4H-silicon carbide, vanadium-for-Si substitution adjacent to a S-for-C substitution, 4H polytype, charge 0, spin 3/2, on the quasi-cubic site of C and the quasi-cubic site of Si, about Cs symmetry, nucleus: V with 4 C at 2.02 to 2.49 Å and 1 S at 2.30 Å, part of the defect and with the most spin
functional: PBEsol on HSE06 geometries
remark: transition-metal guests' couplings missed their lab check; the orbital term is left out, and may be large
isotropic hyperfine constant a_iso of vanadium-51: -61.1 MHz
dipolar ⁵¹V hyperfine coupling T (A∥ = a_iso + 2T): -8.12 MHz